r²SCAN+rVV10 gives a loss peak (mostly the O-H stretch of OH bonded to Si) in the infrared difference spectrum (after less before, reacting groups only, field normal to the surface, 20 cm-1 line width) of the step O-SiMe3* + SiCl4 → O-SiCl3* + SiMe3Cl (earlier: SiMe3(NMe2) binds at O-H and loses NMe2 as HNMe2) on α-cristobalite SiO<sub>2</sub>(101) with a single-silanol density of 4.9 nm⁻² (1.6 nm² cell) (remark: not checked against measurements; the product may have lower forms) a decrease in IR intensity per cell (single-line equivalent, matched by peak height) of 30 km/mol.